Computed values

tetragonal TiBaO<sub>3</sub> (#99), Cu-on-Ti substitution (Cu<sub>Ti</sub>) by r²SCAN (remark: the perfect host is probably unstable at 0 K) → Cu–O nearest-neighbour bond length for charge -1 2.02 Å, Cu dopant offset from the lattice site at q = -1 0.06 Å, Cu–O nearest-neighbour bond length for charge -2 2.03 Å, Cu dopant offset from the lattice site at q = -2 0.10 Å, Cu–O nearest-neighbour bond length for charge -3 2.08 Å, Cu dopant offset from the lattice site at q = -3 0.08 Å
polar orthorhombic ZrO<sub>2</sub>, Cu at an interstitial site (Cu<sub>i</sub>) by DD-RSH-CAM (remark: this charge state isn't settled) → Cu–O nearest-neighbour bond length for charge -2 2.05 Å, Cu–O nearest-neighbour bond length for charge -3 2.01 Å